[r2SCAN+SOC] hexagonal C2SSbZr4 (space group P-6m2) (remark: doubtful: it includes the strain energy of another functional's geometry): formation energy from the elements = -1.3 eV/atom
[HSEsol] tetragonal BLiMgN2 (space group I-4m2), (100) slab, 11.3 Å film: electron affinity χ = 1.9 eV